Simulation summary

[r²SCAN+rVV10] hydrogen-passivated silicon (110) surface outside the reaction site, reaction Si2H6(g) → Si2H5* + H* (dissociative adsorption) at two top atoms that surface each other across a trough (bare Si and bare Si), 1.25 nm² simulation cell: d(Si–Si) at the TS (bond formed) = 3.11 Å, d(H–Si) at the TS (bond formed) = 2.13 Å, TS bond length of the Si–H bond that is cleaved = 1.58 Å, lower bound on the TS imaginary frequency = 426 cm^-1